| Crystal | Symmetry | System | Theory | Remark | Result |
|---|---|---|---|---|---|
| Sr2GeO4 | Fddd | In substituting for Ge, 1 in 4 | RS-DDH | - | computed widest band gap in the vicinity of the Fermi level 3.994 eV; computed E_gap (HOMO-LUMO) 1.984 eV; total spin moment m_s of the cell 1 Bohr magnetons; largest local magnetic moment (spin contribution) 0.242 Bohr magnetons |
| monoclinic SrW2O6 | C2/m, #12 | neutral V_W defect, 27-atom cell | GW (G0W0 from r²SCAN) | - | computed widest band gap in the vicinity of the Fermi level 5.773 eV; computed E_gap (HOMO-LUMO) 5.773 eV |
| monoclinic LiBeN | P21/c, #14 | P_N defect, 1 in 16 | HISS | - | computed widest band gap in the vicinity of the Fermi level 3.910 eV; computed E_gap (HOMO-LUMO) 3.910 eV |
| tetragonal Na2BeGeSe4 | I-4, #82 | - | DFT (r2SCAN) | - | computed widest band gap in the vicinity of the Fermi level 2.393 eV; computed E_gap (HOMO-LUMO) 2.393 eV |
| triclinic In3Ga5As7Sb | P1, #1 | Al_Ga defect (site 2 of 5), 1 in 10 | LC-ωPBE | - | computed widest band gap in the vicinity of the Fermi level 4.748 eV; computed E_gap (HOMO-LUMO) 4.748 eV |
| rhombohedral CaSc2MoO6 | R3, #146 | N_O defect (4-fold site), 1 in 24 | HISS | doubtful: the cell isn't fully relaxed | computed widest band gap in the vicinity of the Fermi level 2.989 eV; computed E_gap (HOMO-LUMO) 2.989 eV; total spin moment m_s of the cell 7 Bohr magnetons; largest local magnetic moment (spin contribution) 1.270 Bohr magnetons |
| cubic SrSnF6 | Fm-3m, #225 | Pb_Sn defect, 1 in 4 | DD-RSH-CAM | - | computed widest band gap in the vicinity of the Fermi level 11.77 eV; computed E_gap (HOMO-LUMO) 11.77 eV |
| hexagonal Ca3BPO3 | P63/mmc, #194 | neutral P_B defect, 48-atom cell | DFT (r2SCAN) | - | computed widest band gap in the vicinity of the Fermi level 2.820 eV; computed E_gap (HOMO-LUMO) 2.820 eV |